Simulation summary

crystal & symmetry & case & theory & remark & result \\
\hline
β-Si3N4(0001) surface with 6.0 NH2/nm² and 6.0 NH/nm² & - & reaction N-H* + SiI4 → N-SiI3* + HI (first ligand exchange), 1.50 nm² surface cell & r2SCAN+rVV10 & this method missed its lab check on barriers; a lower path may exist & activation barrier (from the adsorbed state) 1.01 eV; transition-state energy (relative to the separated reactants) 0.51 eV; reverse barrier (from the adsorbed products) 1.30 eV; overall barrier (largest rise from any state to a later one, desorption included) 1.01 eV \\
amorphous phase of InGaZnO4 (270 K/ps quench) & - & O atom (bonded to 3 In; 3.15 Å from the defect) at an O vacancy (charge +2; the missing O was bonded to 1 In, 1 Ga and 1 Zn; nearest metals In at 1.9 Å, Zn at 2.0 Å, Ga at 2.5 Å, Ga at 3.1 Å and Ga at 3.3 Å) & DFT-r2SCAN & not checked against measurements; a learned potential made the glass; without the cell's charged background, about 0.2 eV higher per unit of positive charge; with the core hole its sign may differ & initial-state O 1s binding-energy shift (relative to its element's mean in the defect-free film) -0.52 eV; initial-state O 1s binding-energy shift (relative to the same atom without the defect) 0.07 eV \\
hydroxylated monoclinic ZrO2 (-111) facet with 4.5 μ-OH groups per nm² & - & O atom (bonded to H and C; donating an H bond to O) of intact adsorbed acetic acid, adsorption density 0.75 nm⁻² & r2SCAN+rVV10 & at best metastable, as a reacted form is lower; a bond of the surface opens & bond length O-H 1.10 Å; bond length O-C 1.28 Å; hydrogen-bond length from H to its acceptor (donated to O) 1.35 Å; height above the adsorbate-free surface's top heavy atom 1.8 Å \\
titanium silicide (TiSi) & Pnma & H_i defect, in equilibrium with H2 at 1 bar, compound phases excluded & RPBE on rescaled r2SCAN geometries & not checked against measurements & log10 of the solubility in H atoms per host atom (100 °C) -8.7; log10 of the solubility in H atoms per host atom (400 °C) -6.5; log10 of the solubility in H atoms per host atom (800 °C) -5.4 \\
polar o-ZrO2 with 6.25% of the cations replaced by Gd and 1.56% of the O sites left vacant as compensation & - & (001) layer under equibiaxial strain of 0%, one Zr30Gd2O63 special quasi-random cell, domain-wall-free switching through Pbcm with oxygen displaced across the cation layers & r2SCAN+rVV10 & 4f levels left out & volume per cation site (at the transition state) 33.58 Å³; calculated band gap (at the transition state) 3.54 eV \\
amorphous indium gallium zinc oxide with an atomic ratio of In:Ga:Zn = 1:1:2 & - & In atom (neighbours O at 2.06, 2.09, 2.20, 2.21, 2.28 and 2.29 Å; nearest metal Ga at 2.90 Å), quenched sample no. 4, free of defects & DFT-r2SCAN & not checked against measurements; a learned potential made the glass & initial-state In 1s binding-energy shift (relative to its element's mean in the defect-free film) -0.23 eV \\
gaseous RuOF3 & - & name: trifluorooxoruthenium & CCSD(T)//ωB97X-D3(BJ) & not checked against measurements; a large triples correction & vertical ionization energy 11.17 eV \\
amorphous indium gallium zinc oxide with an atomic ratio of In:Ga:Zn = 10:1:1 & - & Ga atom (bonded to 4 O; 2.35 Å from the defect) at interstitial H (charge -1; as a hydroxyl; nearest metals Ga at 2.4 Å, In at 2.4 Å, Zn at 2.6 Å, In at 2.8 Å and In at 3.1 Å) & HSE06 on r2SCAN geometries & such values missed their lab check; a learned potential made the glass; metals trap two of the electrons, and in HSE06 such forms are almost never as stable as charge +1; includes a lasting rearrangement of the glass & quadrupole coupling C_Q of ⁷¹Ga 19.7 MHz \\
amorphous indium gallium zinc oxide with an atomic ratio of In:Ga:Zn = 3:1:1 & - & O atom (bonded to 2 In and 1 Zn; 2.76 Å from the defect) at an O vacancy (charge 0; the missing O was bonded to 2 In and 2 Zn; nearest metals In at 1.8 Å, Zn at 2.0 Å, Zn at 2.1 Å, In at 2.4 Å and Zn at 3.2 Å) & LAK on r2SCAN geometries & such values missed their lab check; a learned potential made the glass & quadrupole coupling C_Q of ¹⁷O -3.03 MHz \\
elementary step SiH4* → SiH3* + H* on the Si termination of tetragonal MoSi2(112) at 7.3 nm⁻² O precoverage & - & surface cell area 1.24 nm² & r2SCAN+rVV10//rev-vdW-DF2 & the same calculation in rev-vdW-DF2 missed its lab check on clean surfaces' barriers; the surface itself rearranges; the layer rearranges into a lower form than its reference; the layer has a lower arrangement that the search missed; counts from the reactant's rearranged layer; may include a further rebuilding of the surface & activation barrier from the adsorbed reactant 0.80 eV; reverse activation barrier from the separately adsorbed products 2.14 eV \\
bare Cu(111) & - & ordered monolayer of the thiol C11H24OS (R-SH → RS* + ½ H2, R = 11-hydroxyundecyl), 5.21 molecules per nm², 2 per cell & optB88-vdW on rev-vdW-DF2 geometries & this kind of calculation missed its lab check; without the metal adatoms that real thiolates bind; such changes were mostly too negative; noisy by about 0.05 eV & change in work function on coating -0.12 eV \\
rutile SnO2 & P42/mnm & Al_Sn–V_O center, charge +2, spin 1/2, about Cs symmetry, nucleus: O with 1 Al at 1.91 Å and 2 Sn at 2.12 to 2.13 Å, 2.63 Å from the atom with the most spin, mean of 2 alike & r2SCAN on HSE06 geometries & in a test radical the isotropic part was over 25% off the all-electron value & isotropic ¹⁷O hyperfine coupling a -13.2 MHz; axial ¹⁷O hyperfine coupling b (A∥ = a + 2b) -13.9 MHz \\
amorphous indium gallium zinc oxide with an atomic ratio of In:Ga:Zn = 2:1:1 & - & In atom (bonded to 5 O and 1 H; to 6 O without the defect; 2.04 Å from the defect) at an O vacancy holding one H (charge +1; as H on metal; the missing O was bonded to 1 In, 1 Ga and 1 Zn; nearest metals Zn at 1.7 Å, In at 2.1 Å, Ga at 2.5 Å, Ga at 3.0 Å and Zn at 3.6 Å) & DFT-r2SCAN & such values missed their lab check, which had only other elements; a learned potential made the glass; includes a lasting rearrangement of the glass & quadrupole coupling C_Q of ¹¹⁵In -134 MHz; field-gradient asymmetry η 0.81 \\
the aqueous cleavage of the Si-C bond of SiF3-CH3 (a cluster model of a low-k organosilicate) by acid hydrolysis with H3O⁺ & - & 1 further explicit water, etchant at 1 mol/L, associative path & LC-ωPBE-D3(BJ)/SMD//B3LYP-D4 & this method missed its lab check; the change with temperature is unreliable; with so few waters the separated reactants lie too high, so the etchant seems too reactive & log10 of the Eyring rate per bond in s⁻¹ (80 °C, 1 mol/L of etchant) -18.3; log10 of the Eyring rate per bond in s⁻¹ (160 °C, 1 mol/L of etchant) -14.0 \\
clean TiN(100) & - & reaction [C6H6N]* + Mo(PhEt)2 → [C6H6N]Mo(PhEt)* + PhEt (Mo(PhEt)2 = bis(ethylbenzene)molybdenum) at a full inhibitor layer of aniline (bound by aniline → C6H6N* + ½ H2; 4.5 per nm²), 1.78 nm² supercell & rev-vdW-DF2//r2SCAN+rVV10 & not checked against measurements; a structure isn't fully relaxed; from a constrained structure, not a true saddle & transition-state energy (relative to the separated reactants) 5.77 eV \\
gas-phase dissociative electron attachment e⁻ + Ti(MeCp)Cl3 → TiCl3⁻ + MeCp & - & - & r2SCAN-D4//ωB97X-D3(BJ) & not checked against measurements & thermochemical threshold energy at 0 K 1.37 eV \\